Computed values

| Crystal | Symmetry | Method | Magnetic moment per atom [μB/atom] |
|---|---|---|---|
| Sr2MnB2O6 | P21/c | PBE+U | 0.00 |